Simulation summary

We ran r²SCAN on an O$_{\mathrm{i}}$-Ge$_{\mathrm{Y}}$ pair in C-type yttrium(III) oxide and found that its binding energy (positive if they attract) (Ge_Y(+1) + O_i(+1) → Ge_Y–O_i(+2)) is 0.46 eV, its binding energy (positive if they attract) (Ge_Y(+1) + O_i(0) → Ge_Y–O_i(+1)) is 0.53 eV and its binding energy (positive if they attract) (Ge_Y(-1) + O_i(-2) → Ge_Y–O_i(-3)) is -0.20 eV. When a Ta$_{\mathrm{Zr}}$-C$_{\mathrm{O}}$ pair in monoclinic zirconium oxide [P2$_1$/c, no. 14] is calculated with PBE0 (remark: the host may rearrange around C_O(+4)), the binding energy (positive if they attract) (C_O(+4) + Ta_Zr(+1) → C_O–Ta_Zr(+5)) is -0.15 eV.